CsLiPbS2 (space group C2/m) by r²SCAN+rVV10 -> energy of formation -1.12 eV/atom
C10H14N2O2S (space group P-1) by r²SCAN+rVV10 -> elastic constant (C11) 20.0 GPa, elastic constant (C12) 10.1 GPa, elastic constant (C13) 6.7 GPa, elastic constant (C22) 19.5 GPa, elastic constant (C23) 7.6 GPa, elastic constant (C33) 16.8 GPa